When monoclinic Cu4Co2Ni5 (Cm) is calculated with DFT-r2SCAN (remark: doubtful: it includes the strain energy of another functional's geometry), the excess enthalpy over a mechanical mixture of C2/m Ni5Cu6 and C2/m Ni5Co6 is 42.89 meV/atom.